Simulation summary

When RbZnH2Se2O6Cl (P2/c) is calculated with r2SCAN shifted to the HSE06 gap, the refractive index extrapolated to infinite wavelength is 1.71, the ion-clamped dielectric constant is 2.91, the refractive index at 589 nm is 1.73, the Δn (long-wavelength limit) is 0.065, the birefringence at 589 nm is 0.070 and the Vd is 43.